Computed values

N2H4 adsorbed on bare CoSi2(111), ending in a Si-Co-Si trilayer, coverage 0.91 per nm², intact | r2SCAN+rVV10 | min. d(N–Si), adsorbate N to surface Si: 1.93 angstrom | largest N-N bond length change, adsorbed minus free molecule: 0.023 angstrom | largest change in nitrogen-hydrogen bond length on adsorption: 0.012 angstrom
SiHN(C(CH3)(NCH(CH3)2))(CH(CH3)2)* on Ni/Si-terminated NiSi(111) | rev-vdW-DF2 (remark: the surface itself rearranges) | minimum bond length from adsorbed-species nitrogen to surface silicon: 1.89 angstrom | minimum bond length from adsorbed-species silicon to surface nickel: 2.25 angstrom | nearest-neighbour distance from adsorbate Si to surface Si: 2.33 angstrom | longest carbon-carbon bond length in the adsorbate: 1.54 angstrom | r_max(C–N), adsorbate-internal bonds: 1.51 angstrom | intra-adsorbate N–Si bond length: 1.84 angstrom